Calculated properties

| compound | symmetry | system | method | remark | result |
|---|---|---|---|---|---|
| ErNiSb | F$\bar{4}$3m | - | PBE | doubtful | mean density of states in a window of roughly ±0.2 eV centred on E$_{F}$ 1.537 states/eV per atom; degree of spin polarisation around E$_{F}$ -80.59 % |
| ZrAgTeSe | R3m | - | BLYP | - | mean density of states in a window of roughly ±0.2 eV centred on E$_{F}$ 0.589 states/eV per atom; Fermi-surface average of v$_{F}$ 3.721 10⁵ m/s |
| rutile ruthenium dioxide | - | pressurized to 3 GPa | LDA | - | mean density of states in a window of roughly ±0.2 eV centred on E$_{F}$ 0.536 states/eV per atom |
| Ag$_{2}$PdSn | Pm | - | PBE | - | mean density of states in a window of roughly ±0.2 eV centred on E$_{F}$ 0.387 states/eV per atom |
| Hf2TiVN4 | Cmmm | +2% biaxial strain in the (001) plane | SCAN | doubtful | mean density of states in a window of roughly ±0.2 eV centred on E$_{F}$ 0.295 states/eV per atom; degree of spin polarisation around E$_{F}$ -40.58 %; largest local spin magnetic moment μ$_{spin}$ 2.138 μ_B; E$_{strained}$ − E$_{unstrained}$ 14.95 meV per atom; average in-plane stress (tensile positive) 11.04 GPa |
| W2TiGeSi5 | I4mm | +1% biaxial strain in the (001) plane | LDA | - | mean density of states in a window of roughly ±0.2 eV centred on E$_{F}$ 0.245 states/eV per atom |
| VPF | Cmmm | - | r2SCAN+D3(BJ) | not the ground state | mean density of states in a window of roughly ±0.2 eV centred on E$_{F}$ 0.590 states/eV per atom; degree of spin polarisation around E$_{F}$ 38.69 %; largest local spin magnetic moment μ$_{spin}$ 1.741 μ_B |
| ZrHfN2 | P4/mmm | on the lattice of ZrTiN2 | LDA | - | mean density of states in a window of roughly ±0.2 eV centred on E$_{F}$ 0.273 states/eV per atom; Fermi-surface average of v$_{F}$ 11.18 10⁵ m/s |
| WC-type molybdenum monocarbide | - | +0.5% axial strain in the [0001] direction | r2SCAN | - | mean density of states in a window of roughly ±0.2 eV centred on E$_{F}$ 0.199 states/eV per atom; Fermi-surface average of v$_{F}$ 5.710 10⁵ m/s; E$_{strained}$ − E$_{unstrained}$ 0.569 meV per atom; uniaxial stress (tension positive) 4.047 GPa |
| Cu$_{4}$MgPb | P$\bar{6}$m2 | pressurized to 10 GPa | PBEsol | - | mean density of states in a window of roughly ±0.2 eV centred on E$_{F}$ 0.172 states/eV per atom |
| Rb$_{2}$BiPb$_{3}$ | R$\bar{3}$m | fixed K$_{2}$BiPb$_{3}$ cell | PBE | doubtful | mean density of states in a window of roughly ±0.2 eV centred on E$_{F}$ 0.499 states/eV per atom |
| Ni$_{4}$As$_{3}$Bi | Pmm2 | -0.5% axial strain in the [100] direction | r2SCAN | - | mean density of states in a window of roughly ±0.2 eV centred on E$_{F}$ 0.569 states/eV per atom |
| CuAuO$_{2}$ | R$\bar{3}$m | - | r2SCAN | - | mean density of states in a window of roughly ±0.2 eV centred on E$_{F}$ 0.300 states/eV per atom; Fermi-surface average of v$_{F}$ 3.792 10⁵ m/s; degree of spin polarisation around E$_{F}$ -2.71 %; largest local spin magnetic moment μ$_{spin}$ 0.839 μ_B |
| ZrTi2Nb2N5 | R3m | -3.6% uniaxial strain along [0001], other dimensions held | LAK | doubtful: the k-mesh, or the interpolation on it, may be too coarse | mean density of states in a window of roughly ±0.2 eV centred on E$_{F}$ 0.406 states/eV per atom |
| Ni$_{2}$Cu$_{3}$ | C2/m | +2% biaxial (001) strain at constant perpendicular cell length | PBE | doubtful | mean density of states in a window of roughly ±0.2 eV centred on E$_{F}$ 0.798 states/eV per atom |
| WC-type tantalum carbide | P$\bar{6}$m2 | - | TPSS | - | mean density of states in a window of roughly ±0.2 eV centred on E$_{F}$ 0.847 states/eV per atom; Fermi-surface average of v$_{F}$ 3.631 10⁵ m/s |